crystal, system, theory, remark, result
OH/4H-SiC(0001) (one OH on every first-layer Si), "HfCl4 adsorbed, 0.98 nm² cell", r2SCAN+rVV10, on the hexagonally stacked one of this polytype's two terraces, nearest-neighbour distance from the molecule's Hf to surface O 2.23 angstrom; nearest-neighbour distance from the molecule's Cl to surface H 2.14 angstrom; adsorption-induced elongation of the molecule's longest-stretched Hf-Cl bond 7 %; sum of the Bader net atomic charges over the adsorbed molecule -0.02 e
Cu2O(100) with 5.6 bridging OH per nm² (a model of copper's native oxide), "tetrakis(tert-butoxo)hafnium adsorbed, 1.43 nm² cell", r2SCAN+rVV10, crowded by its periodic images; includes a rearrangement of the surface, nearest-neighbour distance from the molecule's Hf to surface O 2.12 angstrom; nearest-neighbour distance from the molecule's O to surface Cu 1.88 angstrom; nearest-neighbour distance from the molecule's O to surface H 1.82 angstrom; adsorption-induced elongation of the molecule's longest-stretched Hf-O bond 14 %; sum of the Bader net atomic charges over the adsorbed molecule 0.02 e
amorphous TiO2 with 4.1 OH/nm², "trichloro(cyclopentadienyl)hafnium adsorbed, 1.46 nm² cell", r2SCAN+rVV10, one patch of a glass that a learned potential made, nearest-neighbour distance from the molecule's Hf to surface O 2.20 angstrom; nearest-neighbour distance from the molecule's Cl to surface Ti 2.54 angstrom; adsorption-induced elongation of the molecule's longest-stretched Hf-Cl bond 15 %; sum of the Bader net atomic charges over the adsorbed molecule -0.02 e
amorphous HfO2 with 6.7 OH/nm², "HfI4 adsorbed on a full inhibitor layer of bis(dimethylamino)dimethylsilane (bound by SiMe2(NMe2)2 + H* → SiC4H12N* + C2H7N; 1.7 per nm²), less one molecule per cell,, 1.19 nm² cell", r2SCAN+rVV10, one patch of a glass that a learned potential made, nearest-neighbour distance from the molecule's Hf to surface O 2.18 angstrom; height of the precursor Hf atom above the topmost heavy atom of the undisturbed layer -1.8 angstrom; sum of the Bader net atomic charges over the adsorbed molecule 0.00 e
hydroxylated m-ZrO2(-111) surface (4.5 bridging OH/nm²), "tetrakis(dimethylamido)hafnium adsorbed, 1.33 nm² cell", r2SCAN+rVV10, includes a rearrangement of the surface, nearest-neighbour distance from the molecule's Hf to surface O 2.16 angstrom; nearest-neighbour distance from the molecule's N to surface Zr 2.42 angstrom; nearest-neighbour distance from the molecule's N to surface H 1.93 angstrom; adsorption-induced elongation of the molecule's longest-stretched Hf-N bond 14 %; sum of the Bader net atomic charges over the adsorbed molecule 0.07 e
amorphous SiO2 with 4.1 OH per nm², "tetraisopropoxohafnium adsorbed on a full inhibitor layer of acetic acid (bound by AcOH + OH* → C2H3O2* + H2O; 3.4 per nm²), 1.45 nm² cell", r2SCAN+rVV10, one patch of a glass that a learned potential made; the slab has a lower form, nearest-neighbour distance from the molecule's Hf to surface O 2.35 angstrom; shortest distance from the molecule's Hf to an inhibitor's O 2.30 angstrom; nearest-neighbour distance from the molecule's O to surface Si 1.80 angstrom; height of the precursor Hf atom above the topmost heavy atom of the undisturbed layer -0.7 angstrom; sum of the Bader net atomic charges over the adsorbed molecule 0.00 e
amorphous Ta2O5 with 4.7 OH per nm², "HfCl4 adsorbed on a full inhibitor layer of aniline (bound by aniline + OH* → C6H6N* + H2O; 3.9 per nm²), less one molecule per cell,, 1.27 nm² cell", r2SCAN+rVV10, one patch of a glass that a learned potential made; the slab has a lower form, nearest-neighbour distance from the molecule's Hf to surface O 2.27 angstrom; height of the precursor Hf atom above the topmost heavy atom of the undisturbed layer -0.7 angstrom; sum of the Bader net atomic charges over the adsorbed molecule -0.11 e
OH-terminated a-WO3 (4.1 OH/nm²) as a model for tungsten native oxide, "HfCl4 adsorbed on a full inhibitor layer of acetic acid (bound by AcOH + OH* → C2H3O2* + H2O; 3.4 per nm²), 1.46 nm² cell", r2SCAN+rVV10, one patch of a glass that a learned potential made, nearest-neighbour distance from the molecule's Hf to surface O 2.28 angstrom; shortest distance from the molecule's Hf to an inhibitor's O 2.27 angstrom; height of the precursor Hf atom above the topmost heavy atom of the undisturbed layer -0.2 angstrom; sum of the Bader net atomic charges over the adsorbed molecule -0.05 e
"native cobalt oxide, modelled as wurtzite CoO(0001) with 5.7 bridging OH/nm²", "tetraisopropoxohafnium adsorbed, 1.40 nm² cell", r2SCAN+rVV10, includes a rearrangement of the surface, nearest-neighbour distance from the molecule's Hf to surface O 2.20 angstrom; nearest-neighbour distance from the molecule's O to surface Co 1.99 angstrom; adsorption-induced elongation of the molecule's longest-stretched Hf-O bond 9 %; sum of the Bader net atomic charges over the adsorbed molecule -0.01 e
"native oxide of molybdenum, modeled as amorphous MoO3 with 4.1 OH per nm²", "HfCl4 adsorbed, 1.46 nm² cell", r2SCAN+rVV10, one patch of a glass that a learned potential made, nearest-neighbour distance from the molecule's Hf to surface O 2.16 angstrom; nearest-neighbour distance from the molecule's Cl to surface Mo 2.93 angstrom; nearest-neighbour distance from the molecule's Cl to surface H 2.47 angstrom; adsorption-induced elongation of the molecule's longest-stretched Hf-Cl bond 9 %; sum of the Bader net atomic charges over the adsorbed molecule 0.03 e